Computed values

1. Cu[B(OH)4]Cl [P4/n]: r2SCAN 298 K rms displacement ⟨u_c²⟩^(1/2) of oxygen atoms 0.134 Å, r.m.s. amplitude of thermal vibration of O transverse to the c-axis at T = 298 K 0.091 Å, 298 K rms displacement ⟨u_c²⟩^(1/2) of chlorine atoms 0.127 Å, r.m.s. amplitude of thermal vibration of Cl transverse to the c-axis at T = 298 K 0.128 Å
2. CoSi(BO3)2 [R-3]: r²SCAN+U 298 K rms displacement ⟨u_c²⟩^(1/2) of cobalt atoms 0.068 Å, r.m.s. amplitude of thermal vibration of Co transverse to the c-axis at T = 298 K 0.062 Å, 298 K rms displacement ⟨u_c²⟩^(1/2) of silicon atoms 0.057 Å, r.m.s. amplitude of thermal vibration of Si transverse to the c-axis at T = 298 K 0.050 Å, 298 K rms displacement ⟨u_c²⟩^(1/2) of boron atoms 0.069 Å, r.m.s. amplitude of thermal vibration of B transverse to the c-axis at T = 298 K 0.056 Å